Computed values

FeLaO3 (space group #167) by SOGGA => magnetic moment 0.57 μB/atom [observed: FeLaO3 (orthorhombic perovskite, Pnma): saturation moment per atom 0.0088 μB (single crystal, in a saturating field, weak ferromagnetic moment of canted antiferromagnet, bulk)]
TiZr3O8 (space group #215), under 2.5 GPa by TM (remark: doubtful) => hole mass (harmonic mean over directions) 2.307 m_e
bct In by TM => density of states within about 0.4 eV of the Fermi level 0.435 states/eV per atom
Mo2WTaS8 (space group #8), -2.4% (100) biaxial strain by r2SCAN+D3(BJ) => longest distance from Ta to its first shell of neighbours 2.425 Å, strain normal to the (100) plane 0.816 %
BiCrTe2 (space group #166), under 3 GPa by PBEsol => lattice constant a 3.628 Å, lattice constant c 27.75 Å, density 8.128 g/cm³, mean distance to the nearest neighbour 2.726 Å, shortest distance from Bi to its first shell of neighbours 3.059 Å, longest distance from Bi to its first shell of neighbours 3.059 Å
InCs3F6 (space group #139) by HLE17 => onset of strong absorption (10 per μm) 7.462 eV, reflectance at 589 nm 3.084 %, refractive index at 589 nm 1.426, extinction coefficient at 589 nm 0.000, refractive index at 193 nm 1.557, extinction coefficient at 193 nm 0.000
La7YO12 (space group Pm) by r2SCAN => volume 15.5 Å³/atom
Pt2Rh3Co3 (space group #25) by MACE-MPA-0 (machine-learned potential) => volume 13.6 Å³/atom
AuZrPO5 (space group C2/c) by r2SCAN => mean distance from the Au site to its 3 nearest neighbours 2.292 Å
Fe3Co3Pd2 (space group P4mm) by PBEsol => density of states within about 0.2 eV of the Fermi level 0.685 states/eV per atom, spin polarisation near the Fermi level -54.94 %, largest spin moment on one atom 2.852 μB, orbital moment of the most magnetic element 0.056 μB
ZrCoMnSi2 (space group #119) by MACE-MPA-0 (machine-learned potential) => shear modulus (Hill average) 93.49 GPa, Young's modulus (Hill average) 236.0 GPa, elastic constant C11 253.7 GPa, elastic constant C12 101.6 GPa, elastic constant C13 128.4 GPa, elastic constant C33 268.4 GPa
α-SrSiO3 (space group C2/c), -1.2% uniaxial strain along [010] by r2SCAN => longest distance from Sr to its first shell of neighbours 2.730 Å, mean transverse strain 0.331 %
W4MgCaO10 (space group #38), using the CaMgV4O10 cell parameters by vdW-DF-cx => density of states within about 0.4 eV of the Fermi level 0.281 states/eV per atom
Zn3Ag5 (space group #38) by PET-OMat-S (machine-learned potential) => lowest optical phonon at the zone centre (negative if imaginary) 67.32 cm⁻¹
Pb6S5 (space group C2/m) by HSE06 (remark: doubtful: it includes the strain energy of another functional's geometry) => formation energy -0.39 eV/atom
TiNbSi4 (space group C2/m), +1.5% biaxial strain in the (001) plane by MGGAC => density of states within about 0.4 eV of the Fermi level 0.390 states/eV per atom
Na6Si2O7 (space group #12) by PBEsol => formation energy -2.15 eV/atom [observed: Na6Si2O7 (phase not stated): formation enthalpy -3632 kJ/mol (298 K)]
GaCoMnTi (space group #216), -1.6% (001) biaxial strain by mTASK => magnetic moment 1.22 μB/atom
PtCo4Mo (space group #216), +1% (001) biaxial strain by LDA => magnetic moment 0.38 μB/atom
Al2GeS (space group #122) by B1WC => computed band gap 1.87 eV
MgNiPtTi (space group #216) by r2SCAN => density of states within about 0.2 eV of the Fermi level 0.719 states/eV per atom, mean Fermi velocity 3.983 10⁵ m/s
Rb2SiSb2 (space group #72), +1% biaxial strain parallel to (010), zero out-of-plane strain by r2SCAN => energy relative to the unstrained cell 1.162 meV/atom, mean in-plane stress, positive in tension 0.462 GPa
Sn2C9Si5 (space group #160) by PBEsol => formation energy 0.79 eV/atom
Al3Ni2CoRu2 (space group #160) by PET-OMat-S (machine-learned potential) => volume 12.6 Å³/atom